Calculated properties

At the r²SCAN+rVV10 level, a free-standing (111) film of 5 cation layers cut from monoclinic (P21/c) HfO2 (with 1 H2O taken up on each face per 49 Å² cell) (remark: not checked against measurements) shows a ⟨d_M–O⟩ for surface μ_2-O of 2.01 Å, an average q_Bader of surface O bound to 2 cations of -1.28 e, a ⟨d_M–O⟩ for surface μ_3-O of 2.13 Å, an average q_Bader of surface O bound to 3 cations of -1.32 e, a ⟨d_M–O⟩ for surface μ_4-O of 2.20 Å and an average q_Bader of surface O bound to 4 cations of -1.34 e. According to PBEsol + non-self-consistent spin-orbit coupling on rescaled r²SCAN geometries, a free-standing 2.22 nm thick (111) film of iridium (Fm-3m) (10 atomic layers, 300 K, current along [10-1]) (remark: not checked against measurements) has a ballistic conductance per unit width at E − E_F = -0.2 eV of 48.4 G₀/nm, a ballistic conductance per unit width at E − E_F = -0.1 eV of 48.3 G₀/nm, a ballistic conductance per unit width at E − E_F = +0.1 eV of 47.3 G₀/nm and a ballistic conductance per unit width at E − E_F = +0.2 eV of 46.5 G₀/nm. According to ωB97M-V//ωB97X-D3(BJ), the gas-phase dissociation SiMe(OMe)2⁻ → SiMe(OMe) + OCH3⁻ (remark: not checked against measurements) has a dissociation energy (T = 0 K) of 2.91 eV. At the scalar-relativistic Hartree-Fock level, an isolated Ne⁰–Zr⁰ atom pair (lowest electronic state found, relative to the separate atoms) (remark: not checked against measurements) shows an interaction energy ΔE_int at 1.1 Å of 46.02 eV, an interaction energy ΔE_int at 1.2 Å of 31.33 eV, an interaction energy ΔE_int at 1.3 Å of 21.20 eV, an interaction energy ΔE_int at 1.4 Å of 14.27 eV, an interaction energy ΔE_int at 1.5 Å of 9.608 eV and an interaction energy ΔE_int at 1.6 Å of 6.520 eV.